Calculated properties

When Nb-site Rh in B-Nb2O5 (space group C2/c, no. 15) is calculated with DD-RSH-CAM (remark: this charge state isn't settled), the distance from the Rh atom to its nearest neighbour, O (charge +4) is 1.76 Å and the displacement of the Rh atom from the lattice site (charge +4) is 0.59 Å.